Computed values

We ran vdW-DF2 on tetragonal Ta4NbMo5 (P4/mmm) and found that its computed band gap Eg is 0.00 eV.

We ran r2SCAN on a monoclinic Ag8In3(1 1 0) slab (C2/m) (11.2 Å thick) and found that its computed band gap Eg is 0.00 eV.